Simulation summary

PBE0-D3(BJ)//ωB97X-D3(BJ) gives the gas-phase DI channel e⁻ + IrClBr2 → 2e⁻ + IrClBr⁺ + Br (remark: not checked against measurements; a ground state's spin is unsure) a reaction threshold energy from thermochemistry at 0 K of 11.74 eV. CCSD(T)//ωB97X-D3(BJ) predicts that dissociative electron capture by gaseous SiFBr to give SiBr⁻ and atomic fluorine (remark: not checked against measurements) has a reaction threshold energy from thermochemistry at 0 K of 4.90 eV. r²SCAN-D4//ωB97X-D3(BJ) predicts that the formation of the TeO2⁺/O⁻ ion pair in electron collisions with free TeO3 molecules (remark: not checked against measurements) has a reaction threshold energy from thermochemistry at 0 K of 11.16 eV. PBE0-D3(BJ)//ωB97X-D3(BJ) gives the gas-phase DI channel e⁻ + TaCl4(O2CH) → 2e⁻ + TaCl3(O2CH)⁺ + Cl (remark: not checked against measurements) a reaction threshold energy from thermochemistry at 0 K of 10.83 eV. B2GP-PLYP-D3(BJ)//ωB97X-D3(BJ) gives the gas-phase dissociative ionization e⁻ + InMe2Et → InMe2⁺ + C2H5 + 2 e⁻ (remark: not checked against measurements) a reaction threshold energy from thermochemistry at 0 K of 8.20 eV. B2GP-PLYP-D3(BJ)//ωB97X-D3(BJ) gives the gas-phase dissociative ionization e⁻ + MoH(CO)2 → MoH(CO) + CO⁺ + 2 e⁻ (remark: not checked against measurements) a reaction threshold energy from thermochemistry at 0 K of 16.10 eV. CCSD(T)//ωB97X-D3(BJ) predicts that the gas-phase dissociative ionization e⁻ + VMe → V + CH3⁺ + 2 e⁻ (remark: not checked against measurements; a ground state's spin is unsure) has a reaction threshold energy from thermochemistry at 0 K of 11.94 eV. PBE0-D3(BJ)//ωB97X-D3(BJ) gives the gas-phase dissociative electron attachment e⁻ + Ta(SiCl3)Cl4 → TaCl4 + SiCl3⁻ (remark: not checked against measurements) a reaction threshold energy from thermochemistry at 0 K of -0.85 eV. B2GP-PLYP-D3(BJ)//ωB97X-D3(BJ) gives the gas-phase dissociative electron attachment e⁻ + Te(iPr)Cl → TeCl⁻ + iPr (remark: not checked against measurements) a reaction threshold energy from thermochemistry at 0 K of -0.17 eV. CCSD(T)//ωB97X-D3(BJ) gives neutral loss of OH on electron ionization of gaseous Pb(OH)2 (products: Pb(OH)⁺ + OH + 2 e⁻) (remark: not checked against measurements) a reaction threshold energy from thermochemistry at 0 K of 10.42 eV. ωB97M-V//ωB97X-D3(BJ) predicts that the gas-phase dissociative electron attachment e⁻ + RuOBr2 → RuBr2 + O⁻ (remark: not checked against measurements; unsure, as CCSD(T) disagrees; a ground state's spin is unsure) has a reaction threshold energy from thermochemistry at 0 K of 2.62 eV. B2GP-PLYP-D3(BJ)//ωB97X-D3(BJ) gives the gas-phase dissociative ionization e⁻ + SnH2F2 → SnHF2 + H⁺ + 2 e⁻ (remark: not checked against measurements) a reaction threshold energy from thermochemistry at 0 K of 16.59 eV.